a cluster of 2 antimony atoms on a silanized, (101)-oriented α-cristobalite SiO2 substrate with 2.4 trimethylsilyloxy and 2.4 OH groups per square nanometre (minimum-energy surface-parallel geometry) was studied in r2SCAN+rVV10, where its d_min(Sb-Sb) in the cluster equals 2.48 Å, its shortest bond length to surface H equals 3.35 Å, its Bader net charge on the supported cluster (positive = electron-deficient) equals 0.05 e, its Σm_Hirshfeld over the cluster atoms (spin only) equals 0.0 Bohr magnetons and its E_adh (vs. isolated cluster at its as-adsorbed geometry, positive if bound) equals 0.26 eV.

Within r2SCAN+rVV10, a 6-atom Sb cluster on bare TiC(100) (lowest flat-lying form) is found to have a d_min(Sb-Sb) in the cluster of 2.90 Å, a shortest bond length to surface C of 2.14 Å, a Bader net charge on the supported cluster (positive = electron-deficient) of 0.94 e, a Σm_Hirshfeld over the cluster atoms (spin only) of 0.0 Bohr magnetons and an E_adh (vs. isolated cluster at its as-adsorbed geometry, positive if bound) of 11.52 eV.